DFT-HSE06 run on bixbyite In2O3, vacancy on the In sublattice (V(In)), charge 0, spin 1/2, on the In site with 6 O at a mean 2.19 Å, about C2 symmetry, nucleus: In with 5 O at 2.05 to 2.21 Å, 3.16 Å from the atom with the most spin, mean of 2 alike (remark: the isotropic part lacks core polarization) finished: smallest-magnitude principal component of the indium-115 hyperfine interaction = -6.48 MHz, ¹¹⁵In A-tensor principal component (middle in magnitude) = -7.46 MHz, ¹¹⁵In HFC tensor principal value of greatest magnitude = -7.63 MHz
DFT-HSE06 run on GaInO4Zn in #10, Cr-for-Ga substitution (Cr(Ga)), Ga and Zn ordered in rows, charge +1, spin 1, about Cs symmetry, nucleus: In with 6 O at 2.14 to 2.23 Å, 3.61 Å from the atom with the most spin, mean of 2 alike (remark: the isotropic part lacks core polarization) finished: smallest-magnitude principal component of the indium-115 hyperfine interaction = 13.8 MHz, ¹¹⁵In A-tensor principal component (middle in magnitude) = 14.0 MHz, ¹¹⁵In HFC tensor principal value of greatest magnitude = 17.6 MHz
DFT-HSE06 run on zinc blende InP, vacancy on the In sublattice (V(In)), charge 0, spin 1/2, about Cs symmetry, nucleus: In with 4 P at 2.56 to 2.57 Å, 4.36 Å from the atom with the most spin, mean of 2 alike (remark: a lower, rearranged state exists; the state is in doubt; the isotropic part lacks core polarization) finished: smallest-magnitude principal component of the indium-115 hyperfine interaction = 194 MHz, ¹¹⁵In A-tensor principal component (middle in magnitude) = 197 MHz, ¹¹⁵In HFC tensor principal value of greatest magnitude = 218 MHz
DFT-HSE06 run on diamond cubic Si in #227, In substitutional neighboring interstitial O (In(Si)–O(i)), charge 0, spin 1/2, about Cs symmetry, nucleus: In with 4 Si at 2.51 to 2.65 Å, part of the defect, 2.65 Å from the atom with the most spin (remark: the isotropic part lacks core polarization) finished: smallest-magnitude principal component of the indium-115 hyperfine interaction = 16.0 MHz, ¹¹⁵In A-tensor principal component (middle in magnitude) = -265 MHz, ¹¹⁵In HFC tensor principal value of greatest magnitude = -273 MHz